Computed values

crystal  space group  case  method  remark  result
cubic Mg4Se3O  P-43m  -  TM  -  calculated direct gap E_g,dir 1.426 eV
rhombohedral Cd5SSe4  R3m  -  GW (G0W0 from r2SCAN)  -  calculated band-gap energy 1.45 eV
orthorhombic Mo2Ru2CoIrSi6  Fmm2  -  DFT (PBEsol)  -  density of states N(E) averaged over approximately E_F ± 0.4 eV 0.452 states/eV per atom
K2Ca2SbBi  P4mm  -  SCAN  -  electron band mass 0.22 mₑ
B4P3Sb  P3m1  -  PET-OMat-S (machine-learned potential)  -  lowest zone-center optical phonon frequency (negative if imaginary) 92.03 cm-1
trigonal MgBeZnSe3  P3m1  +3.6% [1-100]/[0001] shear strain  HISS  -  calculated direct gap E_g,dir 3.644 eV
trigonal LiZrSe2  P-3m1  +0.75% strain applied along the [0001] axis  HSEsol  without LO-TO splitting  highest Γ-point phonon frequency 330 cm-1
rhombohedral AlBP2  R3m  +1% strain applied along the [0001] axis  r2SCAN meta-GGA  -  lowest zone-center optical phonon frequency (negative if imaginary) 148.1 cm-1; orientation-averaged phonon thermal conductivity at 300 K 61.46 W/m·K; lattice contribution to the thermal conductivity normal to the c axis at 300 K 60.32 W/m·K; κ_L along the c axis at 300 K 63.74 W/m·K; isotopically pure lattice thermal conductivity κ_pure at 300 K, averaged over x, y and z 62.39 W/m·K